Calculated properties

formula & symmetry & case & method & lattice constant a [Å] & lattice constant b [Å] & lattice constant c [Å] & mean distance from the doped site to its 4 nearest neighbours [Å] & change in volume per atom [%] \\
\hline
GeSi$_5$N$_8$ & Pm & Al on the Si site ($\mathrm{Al_{Si}}$) (site 4 of 5), on 1 of 10 sublattice sites & GGA-PBEsol & 7.717 & 2.952 & 7.735 & 1.823 & 1.659 \\